formula, symmetry, case, functional, ionization potential [eV]
lammerite (Cu₃(AsO₄)₂), -, "(010) face, terminated by 2 O, with Cu beneath, from the bulk band edges", r2SCAN, 6.87
In2 O5 Sr2 (010) surface, "C2/m, no. 12", "In2 O5 Sr2-terminated, with In2 O5 Sr2 beneath, from the bulk band edges", r2SCAN, 4.59
Li8Bi2PdO10, C2/m, "(001) surface, ending in Li over O, from the bulk band edges", r2SCAN, 5.51
Be1 S4 Zn3 (310) surface, "P4̄3m, no. 215", "terminated by Zn (out of ZnBe), with S (out of Zn₂S₂), ZnBe, S, ZnS₂ (out of Zn₂S₂) and S beneath, from the bulk band edges", r2SCAN, 5.81
Ga1 S5 Sr2 Y1 (100) surface, "Cmc2₁, no. 36", "Ga1 S5 Sr2 Y1-terminated, with Ga1 S5 Sr2 Y1 beneath, from the bulk band edges", HSE06, 5.77
perovskite YbCrO₃ (001) surface, -, "terminated by 2 O, with O beneath, from the bulk band edges", r2SCAN, 4.82
Ti2Pd2InBi, I-42d, "(211) surface, ending in TiIn over Pd and TiIn, from the bulk band edges", r2SCAN, 4.37
B2 O16 Pt1 S4 (1̄11) surface, "P1̄, no. 2", "O-terminated, with BO beneath, from the bulk band edges", HSE06, 8.33
Al4C2SeS, I-4, "(101) surface, ending in half a plane of Se over Al, from the bulk band edges", HSE06, 6.44
alpha-BaCr₂O₇ (010) surface, -, "terminated by 2 O, with 2 O and Cr₂O₂ beneath, from the bulk band edges", r2SCAN, 8.58
Cu2GaAlS4, I-4, "(101) surface, ending in Cu over S, Cu, S and Al, from the bulk band edges", r2SCAN, 5.36
cubic Zn₃N₂ (110) surface, -, "Zn₂N-terminated, with Zn₂N₂ beneath, from the bulk band edges", HSE06, 4.40
TiGeO4, Cmmm, "(100) surface, ending in O over TiGeO2, from the bulk band edges", HSE06, 8.63
Tutton salt Rb₂Ni(SeO₄)₂·6H₂O (010) surface, -, "O-terminated, with OH beneath, from the bulk band edges", HSE06, 7.66
Fe2 K4 O5 (011) surface, "P2₁/c, no. 14", "O-terminated, with K beneath, from the bulk band edges", HSE06, 4.12
Ni1 O3 Se1 (100) surface, "Pnma, no. 62", "terminated by 2 O, with O beneath, from the bulk band edges", r2SCAN+U, 7.74